Computed values

[DFT (r2SCAN)] Ca4 Sb1 Si1 (P4/mmm): V/N = 32 Å³/atom
[DFT (r2SCAN)] Ba3 O9 Tc1 Y2 (P-3m1): V/N = 15 Å³/atom
[DFT (r2SCAN)] Pt1 Ta5 (C2/m): V/N = 17 Å³/atom
[DFT (r2SCAN)] Nb2Rh3Pt3 (Pmmm): V/N = 15 Å³/atom
[DFT (r2SCAN)] Ag1 Li1 O2 Pr2 Se2 (P-4m2): V/N = 19 Å³/atom
[DFT (r2SCAN)] La2Ir3Al9 (Cmcm): V/N = 17 Å³/atom
[DFT (r2SCAN)] Sr3Zn2 (P4/mbm): V/N = 35 Å³/atom
[DFT (r2SCAN)] KNaBe2F6 (C2/c): V/N = 12 Å³/atom